We ran r²SCAN+rVV10 on a freestanding (112)-oriented tetragonal HfO2 (P42/nmc) thin film with a thickness of 8 cation layers (reference cell for hkl: 3.6 × 3.6 × 5.2 Å, adsorbate loading per face: 2 H2O per 36 Å²) (remark: not checked against measurements; it may have no barrier to the lower form; only metastable) and found that its surface stress along the cell's 5.04 Å edge (positive if tensile) is -1.57 N/m, its surface stress perpendicular to the cell's 5.04 Å edge (positive if tensile) is 2.05 N/m and its magnitude of the shear surface stress along the cell's 5.04 Å edge is 0.03 N/m.